NiAs-type nickel(II) telluride (space group P6_3/mmc, No. 194), (11-20) surface, 7.9 Å film by DFT-PBEsol -> specific surface energy 0.64 J m⁻²